Task: estimate the r2SCAN+rVV10 result for the reaction Si-H + CH3OH → Si-OCH3 + H2 of one molecule with one Si-H bond in hydrogenated amorphous Si network (H12Si108) in which 10% of the atoms are H (at one 1.5 Å bond picked as typical, with the attacked Si bonded to H at 1.50, Si at 2.38, Si at 2.39 and Si at 2.41 Å, and the leaving H to 1 Si, in the product) (remark: a learned potential made the glass).
Answer: Bader charge of the attacked Si 0.76 e and Bader charge of the molecule's O -1.39 e